Relaxed structures from a DFT study of these cases:
- bis(acetylacetonato)dioxomolybdenum adsorbed on a full inhibitor layer of acetylacetone (enol) (bound by Hacac + OH* → C5H7O2* + H2O; 3.6 per nm²) on amorphous Al2O3 with 7.2 OH per nm²
- the reaction O-H* + MoO2(acac)2 → O-MoO2(acac)* + Hacac (MoO2(acac)2 = bis(acetylacetonato)dioxomolybdenum) at a full inhibitor layer of acetylacetone (enol) (bound by Hacac + OH* → C5H7O2* + H2O; 3.6 per nm²) on amorphous Al2O3 with 7.2 OH per nm²
- bis(acetylacetonato)dioxomolybdenum adsorbed on a full inhibitor layer of acetylacetone (enol) (bound by Hacac + OH* → C5H7O2* + H2O; 3.6 per nm²), less one molecule per cell, on amorphous Al2O3 with 7.2 OH per nm²
- the reaction O-H* + MoO2(acac)2 → O-MoO2(acac)* + Hacac (MoO2(acac)2 = bis(acetylacetonato)dioxomolybdenum) at a full inhibitor layer of acetylacetone (enol) (bound by Hacac + OH* → C5H7O2* + H2O; 3.6 per nm²), less one molecule per cell, on amorphous Al2O3 with 7.2 OH per nm²

They can include metastable forms and reference structures, such as a clean host or a free molecule. Learned potentials proposed many of the starting structures, and made any amorphous part.

A slab (Al36C30H52MoO71), relaxed in r2SCAN+rVV10 with the first 52 atoms held:
190
Lattice="10.3634 0 0 -0.0736 10.699 0 0 0 35" pbc="T T F"
H 0.559 4.656 6
H 9.607 0.713 6.199
H 5.632 10.403 6.731
O 0.467 5.129 6.829
O 9.748 10.666 6.761
H 9.216 6.821 7.071
O 5.081 10.394 7.52
H 5.85 3.325 7.611
H 1.074 0.032 7.696
O 8.667 6.339 7.703
O 9.895 2.857 7.856
O 7.309 9.059 7.923
O 7.394 1.112 8.008
O 5.21 2.731 8.013
O 2.407 3.369 8.13
Al 9.449 4.684 8.081
Al 1.776 5.05 8.104
O 2.843 6.349 8.106
Al 8.641 10.293 8.097
O 1.708 0.529 8.281
Al 1.059 2.227 8.485
Al 5.694 1.061 8.626
O 7.882 4.029 8.639
O 9.609 8.793 8.656
Al 8.473 2.212 8.85
Al 5.698 9.097 8.78
Al 8.071 7.672 8.858
O 3.776 9.044 9.201
Al 3.864 3.176 9.336
O 0.419 4.942 9.326
O 9.387 0.712 9.424
Al 3.141 7.388 9.432
O 4.031 1.361 9.509
O 6.329 7.542 9.528
Al 2.936 10.63 9.5
O 5.972 10.427 9.972
Al 6.879 4.149 10.114
O 0.801 2.328 10.245
O 5.134 4.168 10.174
Al 10.305 8.272 10.16
O 1.593 7.613 10.329
O 9.011 7.104 10.36
O 7.605 2.534 10.503
O 2.728 4.054 10.619
Al 0.226 0.58 10.739
O 4.096 6.629 10.674
Al 0.954 4.024 10.781
O 1.936 10.629 10.955
O 7.274 5.504 11.122
Al 5.875 6.843 11.183
O 9.971 9.604 11.252
Al 4.009 4.947 11.604
Al 5.912 10.122 11.648
Al 8.878 5.949 11.73
O 10.027 4.587 11.923
Al 8.047 1.829 12.079
Al 1.995 7.28 12.081
O 9.736 1.281 12.195
O 6.446 8.444 12.2
O 6.861 0.625 12.541
O 2.464 5.649 12.531
O 5.23 5.97 12.595
O 4.415 10.466 12.556
O 4.551 3.519 12.713
O 0.264 7.431 12.672
Al 2.556 10.391 12.698
Al 10.082 9.129 12.902
O 2.731 8.546 13.081
O 7.746 3.187 13.158
O 2.385 1.357 13.401
O 8.631 5.938 13.618
O 0.832 10.239 13.583
Al 0.335 1.226 13.737
Al 6.067 3.3 13.696
Al 3.558 2.559 13.832
Al 9.555 4.294 13.793
Al 7.114 8.458 13.896
O 0.392 2.983 13.994
Al 5.422 0.2 14.055
O 8.89 8.599 14.105
Al 2.29 5.308 14.253
Al 5.182 6.104 14.29
Al 10.034 7.004 14.447
O 5.148 1.883 14.473
H 1.232 3.258 14.467
O 0.589 5.495 14.569
O 6.751 10.003 14.703
O 2.737 3.747 14.788
O 6.053 4.655 14.803
O 3.527 6.546 14.787
O 6.522 7.114 14.824
O 9.258 1.082 14.891
Al 2.953 8.259 14.95
O 4.009 9.801 15.051
O 1.094 8.086 15.223
O 8.68 4.057 15.442
Al 7.552 5.546 15.352
H 0.709 8.922 15.554
Al 8.205 10.483 15.728
H 4.199 9.952 15.996
O 9.028 6.643 16.1
Al 9.059 2.474 16.155
O 0.478 2.277 16.548
O 9.852 9.963 16.531
H 2.767 1.374 16.645
O 7.703 1.288 16.697
H 2.861 5.52 16.789
O 3.293 8.191 16.899
O 6.734 5.654 17.047
O 7.383 9.359 17.011
H 0.879 5.454 17.121
H 1.042 7.195 17.124
H 3.185 2.968 17.238
H 4.55 5.649 17.182
O 5.148 0.458 17.292
O 5.703 3.131 17.278
C 9.437 6.395 17.327
C 2.62 2.062 17.477
H 1.801 10.033 17.516
C 1.183 2.393 17.606
C 3.545 5.864 17.553
C 0.517 6.372 17.596
Mo 6.232 1.634 17.835
C 10.059 9.685 17.773
C 3.408 7.338 17.852
O 8.806 3.068 18.014
C 7.247 5.734 18.195
C 7.75 9.092 18.197
C 1.071 9.842 18.295
H 3.024 1.629 18.388
C 8.588 6.073 18.363
H 3.393 5.266 18.452
H 5.982 8.002 18.567
C 9.062 9.253 18.632
H 0.73 6.327 18.661
C 0.637 2.797 18.827
H 1.376 8.954 18.847
C 9.646 3.096 18.972
H 1.1 10.677 19.001
C 6.672 8.641 19.113
C 3.459 7.646 19.222
H 6.003 4.404 19.281
H 9.023 6.022 19.348
O 7.454 1.028 19.435
C 6.384 5.423 19.377
H 5.515 6.081 19.38
H 6.072 9.506 19.408
O 5.057 2.096 19.535
O 3.67 10.017 19.472
H 9.329 8.996 19.647
H 1.279 2.841 19.698
H 3.469 6.769 19.857
C 3.604 8.874 19.938
H 7.048 8.138 20.004
C 9.15 3.471 20.342
H 6.926 5.543 20.314
H 8.066 3.541 20.357
H 9.572 4.437 20.633
C 7.296 0.832 20.69
C 5.024 1.694 20.737
H 9.386 0.424 20.873
H 3.023 1.194 21.064
H 9.495 2.753 21.086
H 3.361 2.922 21.232
C 8.466 0.258 21.429
C 6.116 1.097 21.373
C 3.738 1.923 21.459
C 3.706 8.737 21.459
H 8.245 9.878 21.534
H 3.838 7.71 21.803
H 4.544 9.35 21.802
H 2.798 9.146 21.912
H 8.548 0.688 22.427
H 6.053 0.86 22.426
H 3.836 1.788 22.534
H 1.645 4.408 22.819
O 0.486 1.899 22.926
H 0.914 0.516 23.241
H 0.066 4.36 23.583
C 1.184 2.556 23.738
C 1.104 4.052 23.701
O 1.399 10.514 23.762
C 2.186 0.529 24.598
C 2.063 1.9 24.648
H 1.54 4.516 24.584
H 3.778 9.944 24.775
H 2.665 2.47 25.34
C 3.06 10.444 25.431
H 2.521 9.66 25.967
H 3.665 0.376 26.139

A slab (Al36C25H44MoO69), relaxed in r2SCAN+rVV10 with the first 52 atoms held:
175
Lattice="10.3634 0 0 -0.0736 10.699 0 0 0 35" pbc="T T F"
H 0.559 4.656 6
H 9.607 0.713 6.199
H 5.632 10.403 6.731
O 0.467 5.129 6.829
O 9.748 10.666 6.761
H 9.216 6.821 7.071
O 5.081 10.394 7.52
H 5.85 3.325 7.611
H 1.074 0.032 7.696
O 8.667 6.339 7.703
O 9.895 2.857 7.856
O 7.309 9.059 7.923
O 7.394 1.112 8.008
O 5.21 2.731 8.013
O 2.407 3.369 8.13
Al 9.449 4.684 8.081
Al 1.776 5.05 8.104
O 2.843 6.349 8.106
Al 8.641 10.293 8.097
O 1.708 0.529 8.281
Al 1.059 2.227 8.485
Al 5.694 1.061 8.626
O 7.882 4.029 8.639
O 9.609 8.793 8.656
Al 8.473 2.212 8.85
Al 5.698 9.097 8.78
Al 8.071 7.672 8.858
O 3.776 9.044 9.201
Al 3.864 3.176 9.336
O 0.419 4.942 9.326
O 9.387 0.712 9.424
Al 3.141 7.388 9.432
O 4.031 1.361 9.509
O 6.329 7.542 9.528
Al 2.936 10.63 9.5
O 5.972 10.427 9.972
Al 6.879 4.149 10.114
O 0.801 2.328 10.245
O 5.134 4.168 10.174
Al 10.305 8.272 10.16
O 1.593 7.613 10.329
O 9.011 7.104 10.36
O 7.605 2.534 10.503
O 2.728 4.054 10.619
Al 0.226 0.58 10.739
O 4.096 6.629 10.674
Al 0.954 4.024 10.781
O 1.936 10.629 10.955
O 7.274 5.504 11.122
Al 5.875 6.843 11.183
O 9.971 9.604 11.252
Al 4.009 4.947 11.604
Al 5.91 10.123 11.649
Al 8.878 5.949 11.729
O 10.026 4.587 11.923
Al 8.046 1.829 12.078
Al 1.996 7.28 12.079
O 9.735 1.28 12.195
O 6.444 8.445 12.202
O 6.86 0.626 12.543
O 2.464 5.649 12.53
O 5.231 5.969 12.596
O 4.413 10.466 12.557
O 4.552 3.519 12.714
O 0.265 7.429 12.671
Al 2.554 10.391 12.697
Al 10.081 9.127 12.902
O 2.73 8.546 13.081
O 7.748 3.186 13.16
O 2.386 1.354 13.403
O 8.63 5.936 13.618
O 0.83 10.238 13.585
Al 0.329 1.223 13.738
Al 6.067 3.298 13.697
Al 3.557 2.558 13.831
Al 9.55 4.291 13.791
Al 7.113 8.458 13.897
O 0.389 2.98 13.993
Al 5.417 0.198 14.057
O 8.889 8.595 14.102
Al 2.289 5.307 14.252
Al 5.182 6.102 14.291
Al 10.033 7.001 14.444
O 5.148 1.882 14.476
H 1.231 3.257 14.461
O 0.588 5.492 14.57
O 6.747 10.001 14.706
O 2.735 3.745 14.787
O 6.052 4.653 14.807
O 3.526 6.544 14.787
O 6.521 7.113 14.827
O 9.25 1.081 14.89
Al 2.952 8.257 14.948
O 4.008 9.801 15.053
O 1.093 8.084 15.222
O 8.681 4.056 15.446
Al 7.553 5.545 15.355
H 0.707 8.921 15.549
Al 8.197 10.486 15.731
H 4.2 9.946 15.998
O 9.03 6.643 16.102
Al 9.066 2.471 16.155
O 0.489 2.252 16.533
O 9.841 9.958 16.526
H 2.78 1.364 16.588
O 7.712 1.291 16.713
H 2.871 5.513 16.789
O 3.296 8.188 16.893
O 7.374 9.362 17.018
H 0.885 5.46 17.104
O 6.739 5.654 17.052
H 1.045 7.199 17.127
H 3.222 2.941 17.218
H 4.56 5.651 17.18
O 5.156 0.46 17.295
O 5.713 3.134 17.3
C 9.442 6.394 17.327
C 2.645 2.037 17.434
H 1.792 10.029 17.498
C 1.213 2.385 17.574
C 3.554 5.862 17.552
C 0.523 6.371 17.592
C 3.412 7.336 17.848
C 10.051 9.685 17.769
Mo 6.237 1.632 17.851
O 8.844 3.07 18.016
C 7.253 5.735 18.2
C 7.743 9.098 18.203
H 3.042 1.578 18.337
C 1.067 9.838 18.282
C 8.595 6.073 18.365
H 3.405 5.266 18.452
H 5.979 8.004 18.583
C 9.057 9.259 18.633
H 0.74 6.312 18.656
C 0.689 2.814 18.797
H 1.373 8.948 18.83
C 9.7 3.109 18.958
H 1.105 10.672 18.989
C 6.669 8.647 19.124
C 3.45 7.647 19.217
H 6.018 4.402 19.293
C 6.394 5.423 19.384
H 9.031 6.02 19.35
H 5.52 6.076 19.387
H 6.066 9.511 19.417
O 7.47 1.049 19.451
O 3.67 10.018 19.453
O 5.056 2.078 19.551
H 9.329 9.001 19.646
H 1.349 2.881 19.651
H 3.446 6.773 19.856
C 3.578 8.88 19.927
H 7.049 8.15 20.016
C 9.22 3.486 20.335
H 6.936 5.551 20.319
H 8.139 3.592 20.356
H 9.682 4.424 20.649
C 7.306 0.838 20.703
C 5.025 1.67 20.752
H 9.397 0.422 20.87
H 3 1.241 21.015
H 9.527 2.731 21.06
H 3.415 2.931 21.332
C 8.483 0.271 21.441
C 6.121 1.077 21.385
C 3.627 8.758 21.45
C 3.74 1.9 21.478
H 8.261 9.894 21.565
H 3.642 7.731 21.815
H 4.51 9.288 21.813
H 2.753 9.267 21.868
H 8.569 0.709 22.435
H 6.058 0.828 22.434
H 3.815 1.673 22.54

A slab (Al36C25H46MoO70), relaxed in r2SCAN+rVV10 with the first 52 atoms held:
178
Lattice="10.3634 0 0 -0.0736 10.699 0 0 0 32.5" pbc="T T F"
H 0.559 4.656 6
H 9.607 0.713 6.199
H 5.632 10.403 6.731
O 0.467 5.129 6.829
O 9.748 10.666 6.761
H 9.216 6.821 7.071
O 5.081 10.394 7.52
H 5.85 3.325 7.611
H 1.074 0.032 7.696
O 8.667 6.339 7.703
O 9.895 2.857 7.856
O 7.309 9.059 7.923
O 7.394 1.112 8.008
O 5.21 2.731 8.013
O 2.407 3.369 8.13
Al 9.449 4.684 8.081
Al 1.776 5.05 8.104
O 2.843 6.349 8.106
Al 8.641 10.293 8.097
O 1.708 0.529 8.281
Al 1.059 2.227 8.485
Al 5.694 1.061 8.626
O 7.882 4.029 8.639
O 9.609 8.793 8.656
Al 8.473 2.212 8.85
Al 5.698 9.097 8.78
Al 8.071 7.672 8.858
O 3.776 9.044 9.201
Al 3.864 3.176 9.336
O 0.419 4.942 9.326
O 9.387 0.712 9.424
Al 3.141 7.388 9.432
O 4.031 1.361 9.509
O 6.329 7.542 9.528
Al 2.936 10.63 9.5
O 5.972 10.427 9.972
Al 6.879 4.149 10.114
O 0.801 2.328 10.245
O 5.134 4.168 10.174
Al 10.305 8.272 10.16
O 1.593 7.613 10.329
O 9.011 7.104 10.36
O 7.605 2.534 10.503
O 2.728 4.054 10.619
Al 0.226 0.58 10.739
O 4.096 6.629 10.674
Al 0.954 4.024 10.781
O 1.936 10.629 10.955
O 7.274 5.504 11.122
Al 5.875 6.843 11.183
O 9.971 9.604 11.252
Al 4.009 4.947 11.604
Al 5.9 10.116 11.638
Al 8.885 5.949 11.72
O 10.024 4.57 11.918
Al 8.029 1.829 12.083
Al 2.004 7.265 12.07
O 9.716 1.265 12.227
O 6.427 8.447 12.191
O 4.391 10.486 12.498
O 6.833 0.626 12.554
O 2.496 5.65 12.552
O 5.227 5.987 12.62
O 0.266 7.396 12.614
O 4.558 3.529 12.717
Al 2.546 10.393 12.687
Al 10.1 9.102 12.894
O 2.716 8.54 13.072
O 7.738 3.162 13.193
O 2.353 1.368 13.379
O 8.612 5.917 13.589
O 0.837 10.224 13.578
Al 6.059 3.291 13.737
Al 0.324 1.193 13.768
Al 3.532 2.565 13.801
Al 9.578 4.308 13.78
Al 7.126 8.45 13.873
Al 5.392 0.212 14.006
O 8.88 8.526 14.013
O 0.353 2.951 14.05
Al 2.303 5.325 14.279
Al 5.165 6.117 14.326
Al 10.01 6.987 14.384
O 5.094 1.882 14.473
H 1.207 3.243 14.485
O 0.586 5.483 14.498
O 6.721 9.977 14.686
O 2.73 3.744 14.789
O 6.045 4.655 14.847
O 6.533 7.119 14.834
O 3.511 6.559 14.876
Al 2.893 8.315 14.945
O 4.022 9.881 14.941
O 9.36 1.016 15.077
O 0.998 8.061 15.137
Al 7.568 5.566 15.328
O 8.74 4.141 15.449
H 0.637 8.812 15.627
Al 7.951 0.058 15.8
H 4.168 9.89 15.902
O 7.383 1.765 16.099
Al 9.073 2.547 16.115
O 9.092 6.646 16.07
O 0.533 2.478 16.624
H 6.676 1.982 16.706
O 3.064 8.543 16.744
H 0.952 5.216 16.841
O 9.114 9.83 16.843
H 3.028 3.003 16.875
H 1.249 6.933 16.998
O 6.8 5.7 17.065
C 9.58 6.28 17.234
O 6.552 10.309 17.191
H 3.149 7.736 17.257
H 2.862 1.323 17.358
C 0.675 6.109 17.414
C 2.637 2.352 17.662
C 1.154 2.518 17.729
O 8.706 2.724 17.995
H 0.788 8.842 17.984
C 9.106 9.52 18.088
C 7.366 5.85 18.18
C 8.752 6.02 18.311
C 6.698 9.828 18.348
H 0.909 5.952 18.462
H 3.114 2.566 18.618
H 4.727 9.069 18.583
C 0.084 9.266 18.701
C 7.952 9.472 18.868
C 0.496 2.694 18.955
C 9.471 2.781 19.013
H 0.492 10.244 18.986
C 5.445 9.669 19.153
H 5.769 4.999 19.315
H 9.214 5.891 19.28
H 4.98 10.65 19.289
C 6.473 5.831 19.381
H 5.861 6.738 19.365
O 3.087 6.628 19.483
H 0.022 8.641 19.592
H 1.075 2.776 19.865
H 8.03 9.12 19.888
H 5.628 9.22 20.127
C 8.782 2.904 20.341
H 7.968 3.625 20.261
H 7.028 5.794 20.318
H 5.449 2.772 20.4
H 4.048 1.749 20.649
H 8.341 1.934 20.594
O 0.947 5.639 20.81
O 3.474 4.341 20.919
Mo 2.556 6.135 21.01
H 9.468 3.207 21.132
H 1.701 10.55 21.13
C 4.76 2.403 21.162
O 2.067 7.955 21.711
C 4.015 3.545 21.773
H 6.95 7.879 21.799
H 5.305 1.824 21.904
O 4.496 6.716 21.882
C 2.741 8.985 22.1
C 1.945 10.248 22.153
C 4.899 7.823 22.327
C 4.08 8.965 22.441
H 2.56 0.356 22.643
C 6.346 7.902 22.711
H 0.997 10.067 22.662
H 4.527 9.885 22.789
C 3.907 3.681 23.148
O 2.474 5.552 23.141
H 6.617 7.018 23.289
H 6.583 8.806 23.268
H 4.416 2.96 23.77
C 3.115 4.669 23.768
C 2.996 4.693 25.264
H 1.941 4.704 25.54
H 3.431 5.624 25.633
H 3.495 3.851 25.738

A slab (Al36C25H46MoO70), relaxed in r2SCAN+rVV10 with the first 52 atoms held:
178
Lattice="10.3634 0 0 -0.0736 10.699 0 0 0 32.5" pbc="T T F"
H 0.559 4.656 6
H 9.607 0.713 6.199
H 5.632 10.403 6.731
O 0.467 5.129 6.829
O 9.748 10.666 6.761
H 9.216 6.821 7.071
O 5.081 10.394 7.52
H 5.85 3.325 7.611
H 1.074 0.032 7.696
O 8.667 6.339 7.703
O 9.895 2.857 7.856
O 7.309 9.059 7.923
O 7.394 1.112 8.008
O 5.21 2.731 8.013
O 2.407 3.369 8.13
Al 9.449 4.684 8.081
Al 1.776 5.05 8.104
O 2.843 6.349 8.106
Al 8.641 10.293 8.097
O 1.708 0.529 8.281
Al 1.059 2.227 8.485
Al 5.694 1.061 8.626
O 7.882 4.029 8.639
O 9.609 8.793 8.656
Al 8.473 2.212 8.85
Al 5.698 9.097 8.78
Al 8.071 7.672 8.858
O 3.776 9.044 9.201
Al 3.864 3.176 9.336
O 0.419 4.942 9.326
O 9.387 0.712 9.424
Al 3.141 7.388 9.432
O 4.031 1.361 9.509
O 6.329 7.542 9.528
Al 2.936 10.63 9.5
O 5.972 10.427 9.972
Al 6.879 4.149 10.114
O 0.801 2.328 10.245
O 5.134 4.168 10.174
Al 10.305 8.272 10.16
O 1.593 7.613 10.329
O 9.011 7.104 10.36
O 7.605 2.534 10.503
O 2.728 4.054 10.619
Al 0.226 0.58 10.739
O 4.096 6.629 10.674
Al 0.954 4.024 10.781
O 1.936 10.629 10.955
O 7.274 5.504 11.122
Al 5.875 6.843 11.183
O 9.971 9.604 11.252
Al 4.009 4.947 11.604
Al 5.901 10.112 11.638
Al 8.885 5.951 11.721
O 10.024 4.573 11.916
Al 8.026 1.829 12.084
Al 2.002 7.263 12.069
O 9.711 1.262 12.225
O 6.431 8.444 12.194
O 4.39 10.477 12.499
O 6.831 0.625 12.555
O 2.496 5.649 12.551
O 5.229 5.989 12.62
O 0.265 7.398 12.614
O 4.557 3.534 12.725
Al 2.545 10.394 12.685
Al 10.096 9.102 12.893
O 2.714 8.539 13.071
O 7.734 3.161 13.193
O 2.358 1.362 13.385
O 8.617 5.918 13.595
O 0.832 10.224 13.583
Al 6.059 3.287 13.747
Al 0.315 1.194 13.768
Al 3.531 2.565 13.808
Al 9.585 4.309 13.779
Al 7.127 8.449 13.878
Al 5.388 0.211 14.004
O 0.364 2.953 14.026
O 8.882 8.52 14.018
Al 2.307 5.315 14.277
Al 5.174 6.112 14.324
Al 10.013 6.986 14.386
O 5.091 1.878 14.471
H 1.209 3.238 14.484
O 0.592 5.485 14.495
O 6.713 9.975 14.684
O 2.73 3.74 14.799
O 6.538 7.117 14.844
O 6.052 4.655 14.852
O 3.518 6.553 14.872
Al 2.895 8.309 14.933
O 4.013 9.877 14.949
O 9.349 1.022 15.074
O 1.001 8.066 15.143
Al 7.576 5.563 15.335
O 8.747 4.138 15.446
H 0.632 8.831 15.604
Al 7.928 0.073 15.805
H 4.183 9.88 15.906
O 7.363 1.783 16.093
Al 9.066 2.545 16.117
O 9.129 6.626 16.089
O 0.535 2.506 16.596
H 6.683 1.979 16.741
O 3.081 8.464 16.749
O 9.077 9.832 16.828
H 1.009 5.081 16.874
H 1.313 6.816 16.897
H 2.722 0.969 16.955
H 3.072 2.686 16.979
O 6.84 5.684 17.081
H 3.343 7.618 17.12
C 9.64 6.187 17.219
O 6.519 10.334 17.181
C 0.747 6.021 17.373
C 2.595 1.883 17.549
C 1.135 2.168 17.662
H 0.68 8.635 17.914
O 8.73 2.651 17.998
C 9.023 9.375 18.029
C 7.442 5.697 18.188
C 8.835 5.843 18.286
C 6.621 9.716 18.277
H 1.008 5.945 18.427
H 4.582 9.15 18.392
H 3.073 1.748 18.517
C -0.018 9.053 18.641
C 7.852 9.247 18.765
C 0.465 2.064 18.893
C 9.465 2.341 18.993
H 0.415 10.005 18.966
C 5.358 9.544 19.057
H 9.312 5.625 19.232
H 6.199 4.478 19.384
C 6.602 5.494 19.406
H 5.75 6.177 19.364
H 5.022 10.533 19.384
H 10.248 8.393 19.504
H 7.894 8.771 19.735
H 1.027 1.784 19.775
O 5.332 2.347 19.906
H 5.49 8.899 19.926
H 0.967 4.253 20.162
H 8.027 1.481 20.295
C 8.773 2.281 20.321
H 7.154 5.64 20.334
H 2.334 9.201 20.276
H 8.22 3.207 20.498
H 1.748 5.665 20.858
H 9.467 2.101 21.143
C 1.239 4.732 21.108
O 3.295 3.627 21.226
O 3.425 0.88 21.274
C 2.171 9.545 21.303
H 1.26 10.143 21.299
Mo 4.918 2.494 21.543
H 0.339 4.938 21.685
C 3.341 10.391 21.692
C 2.179 3.834 21.839
H 2.057 8.673 21.945
O 5.959 3.679 22.168
O 5.967 0.944 22.259
H 7.584 9.664 22.447
C 4.399 9.812 22.426
C 5.619 10.428 22.605
H 4.302 8.782 22.739
C 1.849 3.294 23.071
C 6.782 9.694 23.189
O 3.928 2.271 23.502
H 0.873 3.516 23.475
H 6.521 8.68 23.482
C 2.752 2.551 23.857
H 7.164 10.245 24.05
H 2.344 0.972 25.21
C 2.333 2.065 25.214
H 1.345 2.415 25.498
H 3.069 2.386 25.952

A slab (Al36C25H46MoO70), relaxed in r2SCAN+rVV10 with the first 52 atoms held:
178
Lattice="10.3634 0 0 -0.0736 10.699 0 0 0 32.5" pbc="T T F"
H 0.559 4.656 6
H 9.607 0.713 6.199
H 5.632 10.403 6.731
O 0.467 5.129 6.829
O 9.748 10.666 6.761
H 9.216 6.821 7.071
O 5.081 10.394 7.52
H 5.85 3.325 7.611
H 1.074 0.032 7.696
O 8.667 6.339 7.703
O 9.895 2.857 7.856
O 7.309 9.059 7.923
O 7.394 1.112 8.008
O 5.21 2.731 8.013
O 2.407 3.369 8.13
Al 9.449 4.684 8.081
Al 1.776 5.05 8.104
O 2.843 6.349 8.106
Al 8.641 10.293 8.097
O 1.708 0.529 8.281
Al 1.059 2.227 8.485
Al 5.694 1.061 8.626
O 7.882 4.029 8.639
O 9.609 8.793 8.656
Al 8.473 2.212 8.85
Al 5.698 9.097 8.78
Al 8.071 7.672 8.858
O 3.776 9.044 9.201
Al 3.864 3.176 9.336
O 0.419 4.942 9.326
O 9.387 0.712 9.424
Al 3.141 7.388 9.432
O 4.031 1.361 9.509
O 6.329 7.542 9.528
Al 2.936 10.63 9.5
O 5.972 10.427 9.972
Al 6.879 4.149 10.114
O 0.801 2.328 10.245
O 5.134 4.168 10.174
Al 10.305 8.272 10.16
O 1.593 7.613 10.329
O 9.011 7.104 10.36
O 7.605 2.534 10.503
O 2.728 4.054 10.619
Al 0.226 0.58 10.739
O 4.096 6.629 10.674
Al 0.954 4.024 10.781
O 1.936 10.629 10.955
O 7.274 5.504 11.122
Al 5.875 6.843 11.183
O 9.971 9.604 11.252
Al 4.009 4.947 11.604
Al 5.895 10.114 11.638
Al 8.886 5.947 11.721
O 10.022 4.565 11.916
Al 8.021 1.831 12.084
Al 2.003 7.265 12.068
O 9.705 1.266 12.216
O 6.425 8.447 12.194
O 6.82 0.634 12.546
O 4.388 10.48 12.501
O 2.501 5.651 12.552
O 5.231 5.986 12.621
O 0.266 7.393 12.607
O 4.557 3.539 12.733
Al 2.542 10.405 12.687
Al 10.099 9.101 12.894
O 2.707 8.546 13.07
O 7.734 3.17 13.193
O 2.373 1.364 13.385
O 8.611 5.906 13.591
O 0.823 10.235 13.588
Al 6.059 3.306 13.746
Al 0.264 1.186 13.781
Al 3.539 2.562 13.814
Al 9.563 4.29 13.779
Al 7.127 8.459 13.877
Al 5.395 0.216 14
O 0.35 2.941 14.045
O 8.881 8.512 14.007
Al 2.303 5.312 14.274
Al 5.177 6.124 14.325
Al 10.011 6.974 14.372
O 5.115 1.887 14.483
H 1.204 3.223 14.481
O 0.588 5.471 14.486
O 6.722 9.991 14.676
O 2.728 3.735 14.807
O 6.541 7.124 14.843
O 6.049 4.665 14.872
O 3.516 6.551 14.876
Al 2.893 8.314 14.93
O 9.25 1.032 15.019
O 4.035 9.862 14.951
O 0.999 8.055 15.128
Al 7.584 5.568 15.35
O 8.737 4.115 15.454
H 0.626 8.793 15.63
Al 7.928 0.04 15.844
H 4.222 9.869 15.904
O 9.131 6.628 16.059
Al 9.096 2.534 16.157
O 7.442 1.717 16.374
O 0.562 2.21 16.538
H 3.039 1.596 16.659
O 3.051 8.49 16.743
O 9.133 9.837 16.83
H 0.97 5.053 16.863
H 1.337 6.779 16.867
H 2.246 0.108 17.149
H 6.859 1.868 17.119
H 3.296 3.806 17.056
O 6.851 5.747 17.105
C 9.647 6.231 17.204
H 3.171 7.638 17.164
O 6.525 10.158 17.164
H 5.041 3.868 17.252
C 0.743 6.009 17.351
C 2.45 1.141 17.457
H 4.061 5.328 17.473
C 1.148 1.856 17.613
C 4.104 4.253 17.649
H 0.783 8.755 17.922
O 8.923 2.918 18.027
C 9.097 9.41 18.048
C 7.454 5.858 18.208
C 8.847 5.981 18.292
C 6.677 9.607 18.292
H 3.018 1.109 18.386
H 0.988 5.926 18.408
H 4.776 8.707 18.442
C 0.061 9.111 18.659
C 7.941 9.269 18.799
C 0.59 2.074 18.878
C 9.67 2.609 19.016
C 3.937 3.933 19.087
C 5.431 9.326 19.062
H 0.455 10.054 19.056
H 9.323 5.815 19.249
H 4.905 10.268 19.221
H 5.673 6.264 19.299
O 4.539 2.86 19.501
H 2.713 5.611 19.477
C 6.639 5.783 19.455
H -0.026 8.402 19.481
H 6.454 4.734 19.699
H 1.157 1.802 19.759
H 8.016 8.861 19.797
H 2.651 9.278 19.822
C 3.141 4.719 19.909
H 5.627 8.857 20.025
H 7.147 6.233 20.307
C 9.081 2.812 20.376
H 8.209 2.161 20.489
H 8.718 3.836 20.48
O 6.174 1.155 20.885
C 2.63 9.15 20.903
O 3.505 0.673 20.975
H 9.795 2.589 21.168
C 2.689 4.306 21.171
H 3.041 8.178 21.178
H 1.587 9.179 21.23
H 1.272 5.937 21.283
Mo 4.992 2.275 21.371
C 3.373 10.266 21.574
O 3.097 3.26 21.761
O 5.825 3.681 21.828
C 1.627 5.096 21.876
H 0.79 4.439 22.117
H 2.029 5.461 22.824
C 3.917 10.044 22.861
O 4.757 1.554 23.236
H 3.798 9.064 23.302
C 4.544 0.342 23.637
C 4.936 0.099 25.058
H 6.002 0.303 25.175
H 4.648 9.78 25.374
H 4.405 0.803 25.701
